| compound | space group | system | theory | remark | result |
|---|---|---|---|---|---|
| Mg4La2IrCu | Amm2, orthorhombic | neutral Ir-on-Mg antisite defect (next to 1 Cu, 2 Ir, 5 La and 4 Mg), 24-atom host supercell, chemical potentials taken from the elemental phases | HSE06 hybrid DFT | doubtful: it includes the strain energy of another functional's geometry | formation energy 0.27 eV |
| PbMnBr4 | P2/m, monoclinic | isolated sheet, 2 ML | HLE16 | - | electron affinity 5.35 eV |
| RuFeRhGa | F-43m | (110) surface, 4.2 Å film | HSE06 hybrid DFT | - | calculated energy band gap 0.00 eV |
| In2GaPSb2 | I-4m2, tetragonal | (100) face, 6.6 Å thick film | DFT-LDA | doubtful: it includes the strain energy of another functional's geometry | surface formation energy 0.66 J m⁻² |
| Sc8Te | P-62m, hexagonal | neutral Sc vacancy (13-fold site), 27-atom supercell | r²SCAN+SOC | - | electronic DOS in a window of about ±0.4 eV centered on the Fermi energy 1.149 states/eV per atom |
| ordered HfPtS1.5Se2.5 | P3m1, trigonal | neutral O interstitial, 48-atom host supercell, chemical potentials taken from the elemental phases | r2SCAN meta-GGA | doubtful: it includes the strain energy of another functional's geometry | formation energy -1.33 eV |
| ordered K0.75Rb1.25PdSSe | P1, triclinic | - | DFT (PBEsol) | - | E_form -0.90 eV per atom |
| ScBi2SbSe6 | Cm, monoclinic | isolated sheet, 2 ML | HISS | - | calculated energy band gap 1.09 eV |
| ordered Ba1.5Ca0.5ZnNSb | Pm, monoclinic | - | MACE-MPA-0 (machine-learned potential) | - | modulus of rigidity (Hill average) 14.85 GPa; modulus of elasticity (Hill average) 39.46 GPa; highest phonon frequency at q = 0 for the cell used in the calculation 531.1 1/cm; Ca2ZnNSb–Ba2ZnNSb mixing energy (P21/m endmembers as reference) 19.04 meV/atom; Hill-averaged Poisson ratio 0.329; longitudinal acoustic velocity (polycrystalline average) 3.347 km s⁻¹ |
| Sc5Pd4Al | - | slab cut parallel to the (101) plane, approximately 10 Å thick, {510} in cubic notation, with rhodium replacing the outermost palladium | HSE06 hybrid DFT | - | electronic DOS in a window of about ±0.2 eV centered on the Fermi energy 0.541 states/eV per atom |
| Zr2Ta2MoC5 | Cm, monoclinic | substitutional Sn on the Ta site (site 1 of 2), sublattice concentration 1/6 | DFT (PBEsol) | - | electronic DOS in a window of about ±0.4 eV centered on the Fermi energy 0.323 states/eV per atom |
| ordered Mg0.5Zn2.5BN3 | I4/mmm, tetragonal | - | r2SCAN meta-GGA | - | electronic DOS in a window of about ±0.4 eV centered on the Fermi energy 0.037 states/eV per atom; Mg3BN3–Zn3BN3 mixing energy (P4/mmm endmembers as reference) -15.24 meV/atom |
| CaSc2Zn9 | C2/m, monoclinic | substitutional Al on the Zn site (site 2 of 3), sublattice concentration 1/27 | r2SCAN meta-GGA | - | electronic DOS in a window of about ±0.4 eV centered on the Fermi energy 0.514 states/eV per atom |
| PtCu6 | I4/mmm, tetragonal | (001) face, 11.4 Å thick film | DFT (PBEsol) | - | electron work function 4.58 eV |
| ordered La3AsSb0.5P0.5Bi | C2/m, monoclinic | - | MACE-MPA-0 (machine-learned potential) | - | speed of sound (shear waves, polycrystal) 2.257 km s⁻¹; Debye temperature ΘD from the average sound velocity 233.3 K |
| MoCuAl2 | Cmmm, orthorhombic | neutral N interstitial, 32-atom host supercell, chemical potentials taken from the elemental phases | r²SCAN+rVV10 | - | formation energy -0.09 eV |
| Mg2HfSnO6 | R3, rhombohedral | neutral Sn vacancy, 40-atom supercell | r2SCAN meta-GGA | - | net magnetic moment of the simulation cell (spin only) 4 Bohr magnetons; maximum atom-resolved spin moment 0.730 Bohr magnetons |
| Cs2LaAgI6 | - | slab cut parallel to the (10-10) plane, around 7 Å in thickness | SG4 | - | ionization potential (IP) 4.92 eV |
| Ag7Cu | Cmmm, orthorhombic | (100) face, 11.7 Å thick film | HSE06 hybrid DFT | doubtful: it includes the strain energy of another functional's geometry | surface formation energy 0.93 J m⁻² |
| Mn2FeGa | P4/mmm, tetragonal | neutral Mn-on-Fe antisite defect, 32-atom supercell | DFT (PBEsol) | - | electronic DOS in a window of about ±0.4 eV centered on the Fermi energy 0.951 states/eV per atom; spin polarisation of the electronic states near the Fermi level 18.94 %; net magnetic moment of the simulation cell (spin only) 43.82 Bohr magnetons; maximum atom-resolved spin moment 1.923 Bohr magnetons |
| SrInB2O6 | R-3, rhombohedral | substitutional Ge on the B site, sublattice concentration 1/8 | v2-sregTM | - | electronic DOS in a window of about ±0.4 eV centered on the Fermi energy 0.439 states/eV per atom |
| InGa2AlO6 | C2/c | (100) surface, 9.3 Å film | sX-LDA | - | calculated energy band gap 3.97 eV |
| K3RbAuBr2Cl | Pm, monoclinic | - | PET-OMAD-S (machine-learned potential) | - | speed of sound (shear waves, polycrystal) 1.471 km s⁻¹; Debye temperature ΘD from the average sound velocity 148.5 K |
| RuAl6Si2 | P-62m | - | DFT (PBEsol) | without LO-TO splitting | maximum zone-center phonon frequency (no LO-TO splitting) 359 1/cm |
| WN2 | Fd-3m, cubic | substitutional Ta on the W site, sublattice concentration 1/8 | DFT-LDA | doubtful: it includes the strain energy of another functional's geometry | ΔE_sub -0.06 eV |
| ordered PbSi3.5Ge0.5 | Cm, monoclinic | - | PET-OMAD-S (machine-learned potential) | - | speed of sound (shear waves, polycrystal) 2.652 km s⁻¹; Debye temperature ΘD from the average sound velocity 307.1 K |
| Sr2Ni4SnAs3 | P-4m2, tetragonal | substitutional Bi on the Sn site, sublattice concentration 1/4 | r²SCAN+rVV10 | - | electronic DOS in a window of about ±0.4 eV centered on the Fermi energy 0.599 states/eV per atom |
| TbB6 | Pm-3m, cubic | (111) face, 9.4 Å thick film | DFT (PBEsol) | - | magnetization M 0.83 Bohr magnetons per atom |
| Fe3Ni | Fm-3m | - | r2SCAN meta-GGA | - | volume 11.6 Å^3/atom |
| Zr4CN | I41md, tetragonal | (110) face, 10.8 Å thick film | HSE06 hybrid DFT | doubtful: it includes the strain energy of another functional's geometry | surface formation energy 2.51 J m⁻² |
| CoGe2 | C2/m, monoclinic | (100) face, 7.2 Å thick film | DFT (PBEsol) | - | electronic DOS in a window of about ±0.2 eV centered on the Fermi energy 0.570 states/eV per atom |
| LiH2OCl | Pmma, orthorhombic | substitutional P on the O site, sublattice concentration 1/8 | BEEF-vdW | - | net magnetic moment of the simulation cell (spin only) 0.999 Bohr magnetons; maximum atom-resolved spin moment 0.403 Bohr magnetons |